Compound; Space group; System; Functional; Result
Ga2S2Se; Cc; (010) surface, t_film = 6.6 Å; rev-vdW-DF2; electron affinity (EA) 4.09 eV
Cd5S3SeTe; R3m; -; Stillinger-Weber (force field); min. optical phonon freq. at Γ (imag. as negative) 41.82 cm⁻¹